compound, space group, system, functional, result
hexagonal TaFe₃Ru₄, #187, -, r²SCAN, calculated density 11.49 g cm⁻³; formation energy with respect to competing phases 214 meV per atom; cohesive energy Ec 5.83 eV/atom; DOS at the Fermi level 0.74 per eV per atom
rhombohedral Gd₂SnO₅, #166, -, r²SCAN+rVV10, largest local moment 6.82 μB; net magnetization 0.00 T; magnetic energy difference ΔE = E_other − EFM (lowest-energy other order) -4 meV per magnetic atom
monoclinic Y₂MgPdO₅, #4, -, r²SCAN, computed band gap 1.7 eV
monoclinic Cr₂CN, #12, -, r²SCAN, calculated density 6.08 g cm⁻³; cohesive energy Ec 5.13 eV/atom; DOS at the Fermi level 0.647 per eV per atom
monoclinic PtGa₂S₄, #12, spin polarization neglected, r²SCAN+rVV10, volume 20 Å³ per atom
monoclinic GaAlI₄, #14, -, HSE06, formation energy per atom -0.7 eV/atom
rhombohedral BaTa₅Ni₃, #166, -, r²SCAN, calculated density 12.58 g cm⁻³; formation energy with respect to competing phases 617 meV per atom; cohesive energy Ec 5.81 eV/atom; DOS at the Fermi level 0.92 per eV per atom
chalcopyrite ZnSiP2, I-42d, -, LAK, shear modulus 62 GPa; elastic modulus 153 GPa